Formula, Space group, Case, Functional, Remark, Result
intermetallic SrAu2AgZn2, P-3m1, "(11-20) surface, 6.7 Å film", r²SCAN+D4, doubtful, DOS within ~0.2 eV of E_F 0.259 states/eV per atom
scandium tin selenide (Sc5SnSe4), I4/m, -, PBEsol, -, DOS within ~0.4 eV of E_F 0.506 states/eV per atom
intermetallic Pt4NiCu5, -, "(100) surface slab, about 13 Å thick (on the ordered crystal's own axes), with Ag for the outermost Cu", MS-B86bl, -, DOS within ~0.2 eV of E_F 0.560 states/eV per atom; spin polarization P close to the Fermi level -15.82 %; maximum local spin moment 1.016 μB
half-Heusler NiMnSb, F-43m, "(110) surface, 4.1 Å film", MACE-MPA-0 (machine-learned potential), -, surface energy γ 1.06 J/m²
intermetallic Rh2NiAl, Fm-3m, "(110) surface, 4.2 Å film", HSE06, -, net spin moment 0.55 μB per atom
WSTe, R3m, "2D sheet, 1 layer", LDA, -, cleavage energy 0.34 J/m²
Cd3Zn2Te5, Cm, -, PBEsol, -, Hill-averaged shear modulus G_H 17.30 GPa; E_Hill 45.93 GPa; Γ-point frequency of the computational cell's topmost phonon branch 177.8 1/cm; Poisson's ratio (Hill) 0.328; v_L (polycrystal) 3.402 km s⁻¹; polycrystalline transverse sound velocity 1.723 km s⁻¹
strontium tin phosphide (Sr4SnP), P4/mmm, "(101) surface, 8.7 Å film", r²SCAN, -, surface energy γ 0.44 J/m²